DFT results

According to r2SCAN+rVV10, Sn3S4Te2 (space group P-3m1, no. 164) (lattice fixed to that of Ti3S4Te2) has an electronic density of states near the Fermi level (within about 0.2 eV) of 0.371 states/eV per atom.
At the rVV10 level, C18H12N4 (space group P-1) (at 1.5 GPa) (remark: doubtful) shows a hole eff. mass (directional harmonic avg.) of 0.569 m_0.
According to DFT-r2SCAN, Sb2AuTe4 (space group P3m1, no. 156) (remark: doubtful: it includes the strain energy of another functional's geometry) has a formation energy of 0.07 eV per atom.
At the r2SCAN+rVV10 level, ScHfAu4Si2 (scandium hafnium gold silicide) (space group Amm2, no. 38) shows an electronic density of states near the Fermi level (within about 0.2 eV) of 0.264 states/eV per atom.
At the MACE-MPA-0 (machine-learned potential) level, Cs2TcF6 (cesium technetium fluoride) (space group P-3m1, no. 164) (under +0.75% shear between [1-100] and [0001]) shows an elastic strain energy of 0.024 meV atom⁻¹ and a shear component of the stress tensor of 0.047 GPa.
At the r2SCAN+rVV10+SOC level, SrAg2Al2 intermetallic (space group P4/nmm, no. 129) shows a calculated band-gap energy of 0.00 eV.
At the r2SCAN+D3(BJ) level, 2H-NbS2 (uniaxial [11-20] strain of +2%, laterally clamped) shows an electronic density of states near the Fermi level (within about 0.2 eV) of 0.920 states/eV per atom, an elastic strain energy of 4.041 meV atom⁻¹ and a uniaxial stress (tension positive) of 3.546 GPa.
At the EAM (force field) level, CoAg2Cu2 intermetallic (space group I4/mmm, no. 139) ((001) in-plane biaxial strain of +1%) shows an elastic strain energy of 0.522 meV atom⁻¹ and an average in-plane normal stress (+ tensile, − compressive) of 0.557 GPa.